Calculated properties

Compound  Symmetry  System  Theory  Remark  Result
Cd₂Ge₂AsP₃  C2  -  HSE06  -  onset of strong absorption (10 per μm) 2.353 eV; reflectance at 589 nm 35.23 %; refractive index at 589 nm 3.906; extinction coefficient at 589 nm 0.227; refractive index at 193 nm 1.809; extinction coefficient at 193 nm 2.574
ordered HgSe₀.₅Te₀.₅ (110) surface  I4̄2d  6.7 Å thick film  HSE06  -  ionization potential 5.53 eV
Cd3ZnSeTe3  Pm  neutral Cd vacancy (next to 1 Se and 3 Te), 32-atom cell  PBEsol  -  mean outward shift of the defect site's first shell of neighbours -0.294 Å; largest shift of a host atom 0.406 Å
NiTeS₂ (112̄0) surface  R3̄m  5.1 Å thick film  r²SCAN  -  surface energy 0.41 J/m2
TaNbSn intermetallic  I4mm  (110)-oriented surface, 12.4 Å thick film  PBEsol  -  work function 4.51 eV
HfTi3Zn8  P3m1  neutral Hf-on-Zn antisite (site 1 of 4), 36-atom cell  PBEsol+DMFT  -  largest lasting moment of a d shell in the paramagnet 0.757 μB; largest instantaneous moment of a d shell 1.849 μB
A15 Nb3Pt  Pm-3n  -  HSE12s  -  density of states within about 0.4 eV of the Fermi level 0.891 states/eV per atom
ordered Sn₀.₄Si₀.₆  Cm  -  r²SCAN  -  lattice constant a 13.84 Å; lattice constant b 4.140 Å; lattice constant c 10.22 Å
TiFeCoGa intermetallic  F4̄3m  -  PBEsol+DMFT  -  largest lasting moment of a d shell in the paramagnet 0.100 μB; largest instantaneous moment of a d shell 1.665 μB; mass enhancement of the quasiparticles 1.419
IrPt₄Pd₃ intermetallic  I4/mmm  (100)-oriented surface, 7.8 Å thick film  PBEsol  -  work function 5.50 eV
yttrium scandium nitride (YSc₂N₃)  P3̄m1  Al substituting for Sc, substitution level 1/8  PBEsol  -  density of states within about 0.4 eV of the Fermi level 0.040 states/eV per atom
scandium germanide (ScGe₃)  Cmcm  (001)-oriented surface, 9.5 Å thick film  PBEsol  -  work function 4.26 eV
Cs₂CaCl₂I₂ (100) surface  I4/mmm  13.5 Å thick film  PET-OMat-S (machine-learned potential)  -  surface energy 0.16 J/m2
K₄Ag₂SbBi  Amm2  -  PBEsol  -  static dielectric constant 12.8
Ca₃Pt₄Ga₄ intermetallic  I4̄2m  neutral missing Ca atom (site 2 of 2), 33-atom cell, chemical potentials of the pure elements  HSE06  doubtful: it includes the strain energy of another functional's geometry  formation energy 2.47 eV
Al8P7As  Amm2  Pb substituting for Al (site 6 of 6), 1 in 16  r²SCAN+rVV10  -  substitution energy 2.59 eV